Computed values

[PBEsol + dilute-defect thermodynamics with r²SCAN vibrations] orthorhombic Al3Ni5 (space group Cmmm), missing Ni atom (v_Ni), one of 4 equivalent ..2/m sites per conventional cell, with a < b (remark: the same calculation in r2SCAN missed its lab check on diffusion in compounds): log10 of the equilibrium defect concentration per lattice site at 400 °C in the stoichiometric crystal = -8.9, log10 ceq (per lattice site) at 400 °C, Al-rich by 0.2 at.% = -8.4, log10 ceq (per lattice site) at 400 °C, Ni-rich by 0.2 at.% = -9.4
[r²SCAN + dilute-defect thermodynamics with r²SCAN vibrations] orthorhombic ScSi (space group Cmcm), Sc self-interstitial (Sc_i), lowest-energy non-dumbbell interstitial found, in an open site (remark: not checked against measurements): log10 of the equilibrium defect concentration per lattice site at 400 °C in the stoichiometric crystal = -41.2, log10 ceq (per lattice site) at 400 °C, Sc-rich by 0.2 at.% = -28.5, log10 ceq (per lattice site) at 400 °C, Si-rich by 0.2 at.% = -50.1
[r²SCAN + dilute-defect thermodynamics with r²SCAN vibrations] orthorhombic Rh2Si (space group Pnma), Si antisite on the Rh site (Si_Rh), 4-fold Wyckoff position with site symmetry .m., lowest-energy such configuration found (remark: not checked against measurements): log10 of the equilibrium defect concentration per lattice site at 400 °C in the stoichiometric crystal = -18.2, log10 ceq (per lattice site) at 400 °C, Rh-rich by 0.2 at.% = -26.2, log10 ceq (per lattice site) at 400 °C, Si-rich by 0.2 at.% = -2.8
[RPBE + dilute-defect thermodynamics with r²SCAN vibrations] orthorhombic SiTi (space group Pnma), missing Si atom (v_Si) (remark: the same calculation in r2SCAN missed its lab check on diffusion in compounds): log10 of the equilibrium defect concentration per lattice site at 400 °C in the stoichiometric crystal = -14.7, log10 ceq (per lattice site) at 400 °C, Si-rich by 0.2 at.% = -24.3, log10 ceq (per lattice site) at 400 °C, Ti-rich by 0.2 at.% = -5.0
[r²SCAN + dilute-defect thermodynamics with r²SCAN vibrations] monoclinic AlAu (space group P2_1/m), antisite–interstitial pair (Al_Au + Au_i), lowest-energy configuration found, unit cell with β = 92° (remark: not checked against measurements): log10 of the equilibrium defect concentration per lattice site at 400 °C in the stoichiometric crystal = -13.3, log10 ceq (per lattice site) at 400 °C, Al-rich by 0.2 at.% = -11.5, log10 ceq (per lattice site) at 400 °C, Au-rich by 0.2 at.% = -15.7
[PBEsol + dilute-defect thermodynamics with r²SCAN vibrations] orthorhombic Al3Ni (space group Pnma), Al self-interstitial (Al_i), lowest-energy non-dumbbell interstitial found, in an open site (remark: not checked against measurements): log10 of the equilibrium defect concentration per lattice site at 400 °C in the stoichiometric crystal = -17.0, log10 ceq (per lattice site) at 400 °C, Al-rich by 0.2 at.% = -15.5, log10 ceq (per lattice site) at 400 °C, Ni-rich by 0.2 at.% = -18.2
[PBEsol + dilute-defect thermodynamics with r²SCAN vibrations] tetragonal Al3Ru2 (space group I4/mmm), Ru antisite on the Al site (Ru_Al), Wyckoff site of multiplicity 2 (4/mmm) (remark: not checked against measurements; uses lower magnetic states in which it wasn't relaxed): log10 of the equilibrium defect concentration per lattice site at 400 °C in the stoichiometric crystal = -14.6, log10 ceq (per lattice site) at 400 °C, Al-rich by 0.2 at.% = -26.0, log10 ceq (per lattice site) at 400 °C, Ru-rich by 0.2 at.% = -3.3
[RPBE + dilute-defect thermodynamics with r²SCAN vibrations] Ti5Si3 (space group P63/mcm), Ti on Si's site paired with interstitial Si, lowest such form found (remark: not checked against measurements): log10 of the equilibrium defect concentration per lattice site at 400 °C in the stoichiometric crystal = -17.3, log10 ceq (per lattice site) at 400 °C, Si-rich by 0.2 at.% = -22.1, log10 ceq (per lattice site) at 400 °C, Ti-rich by 0.2 at.% = -14.2